First-principles data

| Compound | Symmetry | Case | Theory | Remark | Result |
|---|---|---|---|---|---|
| InGaZnO4 (amorphous, quench rate = 270 K/ps) | - | In atom (bonded to 5 O; 3.83 Å from the defect) at interstitial H (charge -1; as a hydroxyl; nearest metals Ga at 2.4 Å, In at 2.5 Å, Zn at 2.5 Å, In at 2.8 Å and In at 2.8 Å) | r2SCAN | such values missed their lab check, which had only other elements; a learned potential made the glass; metals trap two of the electrons, and in HSE06 such forms are almost never as stable as charge +1; includes a lasting rearrangement of the glass | ¹¹⁵In quadrupole coupling C_Q (eQV_zz/h) 248 MHz; electric field gradient asymmetry parameter 0.36 |
| the reaction cyclo[CCHCHCHCH]* → cyclo[CCCHCHCH]* + H* on Al/Ir-terminated IrAl(110) | - | - | optB88-vdW//rev-vdW-DF2 | not checked against measurements | surface reaction energy ΔE, each adsorbate in its own cell -0.32 eV |
| gaseous OsMe2⁻ | - | quartet, anion of: dimethylosmium | ωB97X-D3(BJ) | - | ZPE 1.803 eV |
| rhodium diselenide (RhSe2) | Pnma | r2SCAN-relaxed structure, b < c < a | r²SCAN + Boltzmann transport with a constant relaxation time | this method missed its lab check on Hall coefficients for a constant mean free path; it has a gap, or nearly one, in some functional, so may be no metal | ordinary low-field Hall coefficient RH for B ∥ a at 295 K (negative for electrons) -46.2 ×10⁻¹⁰ m³/C; low-field ordinary Hall constant at 295 K for a field applied along the b direction (positive if hole-like) -126 ×10⁻¹⁰ m³/C; low-field ordinary RH (295 K, H ∥ c) -73.8 ×10⁻¹⁰ m³/C; directional mean of the ordinary Hall coefficient for ωcτ ≪ 1 at 295 K (RH < 0 for electrons) -81.9 ×10⁻¹⁰ m³/C |